Simulation summary

(10-10)-oriented Rh2SnY surface [P6_3/mmc, No. 194], 7.7 Å thin film; r2SCAN meta-GGA; average DOS within approximately ±0.2 eV of the Fermi level: 0.759 states/eV per atom
AsPdRh, (10-10) film, about 11 Å thick, orientation given in the ordered crystal's axes, with platinum in place of the outermost palladium; GGA-PBEsol; average DOS within approximately ±0.2 eV of the Fermi level: 0.411 states/eV per atom
(100)-oriented Ba4LaO5 surface [I4, No. 79], 17.1 Å thin film; r2SCAN meta-GGA; average DOS within approximately ±0.2 eV of the Fermi level: 0.240 states/eV per atom
ordered Ba0.75Sr0.25, (001) film, roughly 14 Å in thickness, a {110} face of the cubic parent, outermost barium substituted with calcium; GGA-PBEsol; average DOS within approximately ±0.2 eV of the Fermi level: 1.217 states/eV per atom
(110)-oriented ordered CoIn0.2Al0.8 surface [P4/mmm, No. 123], 4.0 Å thin film; GGA-PBEsol; average DOS within approximately ±0.2 eV of the Fermi level: 1.319 states/eV per atom; spin polarisation in the vicinity of the Fermi level: -60.84 %; largest single-site spin moment (m_max): 1.359 Bohr magnetons
Ag2CuSn [Pmmn, No. 59]; r²SCAN+D3(BJ); average DOS within approximately ±0.2 eV of the Fermi level: 0.274 states/eV per atom
Mg3Y3CuZn2 [P-62m], (10-10) surface, 6.4 Å film; HISS; average DOS within approximately ±0.2 eV of the Fermi level: 0.766 states/eV per atom
(10-10)-oriented Ca2Ga6Y surface [P6/mmm, No. 191], 6.3 Å thin film; WC (remark: doubtful); average DOS within approximately ±0.2 eV of the Fermi level: 0.661 states/eV per atom
(110)-oriented Ru5TaTi4 surface [P4/mmm, No. 123], 8.7 Å thin film; HSE06 hybrid DFT; average DOS within approximately ±0.2 eV of the Fermi level: 0.514 states/eV per atom
(001)-oriented NpS2 surface [P4/nmm, No. 129], 14.9 Å thin film; r2SCAN meta-GGA; average DOS within approximately ±0.2 eV of the Fermi level: 0.658 states/eV per atom; spin polarisation in the vicinity of the Fermi level: 72.42 %; largest single-site spin moment (m_max): 3.595 Bohr magnetons
BiAs3 [R-3m], (0001) surface, 11.0 Å film; v2-sregTM; average DOS within approximately ±0.2 eV of the Fermi level: 0.165 states/eV per atom
MgRuCoSi [F-43m]; DFT-LDA; average DOS within approximately ±0.2 eV of the Fermi level: 0.588 states/eV per atom; avg. Fermi velocity v_F: 4.270 10⁵ m/s
ZrTiAg [P4/nmm]; DFT-LDA; average DOS within approximately ±0.2 eV of the Fermi level: 0.846 states/eV per atom
(010)-oriented Ge2La2Pd surface [C2/m, No. 12], 8.8 Å thin film; rev-vdW-DF2; average DOS within approximately ±0.2 eV of the Fermi level: 0.689 states/eV per atom
(110)-oriented Ag3La4Pd surface [P4/mmm, No. 123], 10.6 Å thin film; r²SCAN+rVV10 (remark: doubtful); average DOS within approximately ±0.2 eV of the Fermi level: 0.915 states/eV per atom
S2Te2Y3 [C2/m, No. 12]; r2SCAN meta-GGA; average DOS within approximately ±0.2 eV of the Fermi level: 0.258 states/eV per atom